With r2SCAN+rVV10, we obtain for Br3Cl4Pu3 (space group I-43d, No. 220) a formation energy of -2.25 eV/atom.
With r2SCAN meta-GGA, we obtain for Ag2BaF8Pb (space group I-4, No. 82) a formation energy of -2.32 eV/atom.
With r2SCAN meta-GGA, we obtain for Cr2IrRh5 (space group Pbam, No. 55) a formation energy of -0.17 eV/atom.
Calculations on Ba2Ge4PtZn3 (space group P-4m2, No. 115) with r2SCAN meta-GGA yield a formation energy of -0.49 eV/atom.
With r2SCAN+rVV10, we obtain for K2Np2PaSe6 (space group C2/m, No. 12) a formation energy of -1.75 eV/atom.
Calculations on CoTa (space group R-3m, No. 166) with r2SCAN meta-GGA yield a formation energy of -0.14 eV/atom.
Calculations on GaGd4S9Sb (space group Aea2, No. 41) with r2SCAN meta-GGA yield a formation energy of -1.78 eV/atom.
Calculations on UV2Se6 (space group C2/m) with r2SCAN+rVV10 yield a formation energy of -1.01 eV/atom.